First-principles data

Pd2CoCuIn8 (I4/mmm) | r2SCAN (remark: doubtful) | PdCoIn₄–PdCuIn₄ mixing energy (P4/mmm endmembers as reference) -8.451 meV atom⁻¹